First-principles data

[r2SCAN] a-InGaZnO (In:Ga:Zn = 1:4:1), Ga atom (neighbours O at 1.79, 1.83, 1.88 and 1.90 Å; nearest metal Ga at 2.91 Å; 2.97 Å from the defect) at interstitial H (charge +1; as a hydroxyl; nearest metals Ga at 2.4 Å, Ga at 2.6 Å, In at 2.6 Å, Ga at 2.8 Å and Ga at 2.9 Å) (remark: not checked against measurements; a learned potential made the glass; includes a lasting rearrangement of the glass; without the cell's charged background, about 0.2 eV higher per unit of positive charge; with the core hole its sign may differ): initial-state Ga 1s binding-energy shift (relative to its element's mean in the defect-free film) = 0.42 eV, initial-state Ga 1s binding-energy shift (relative to the same atom without the defect) = 0.31 eV
[HSE06 on r2SCAN+rVV10 geometries] polar Pca2₁ phase of ZrO₂ with 6.25 cat.% Nd and compensating vacancies on 1.56% of O sites, (111) layer biaxially strained by 0%, one Zr₃₀Nd₂O₆₃ quasirandom cell, no configurational averaging (remark: not checked against measurements; 4f levels left out): calculated band gap (counting any defect levels) = 4.8 eV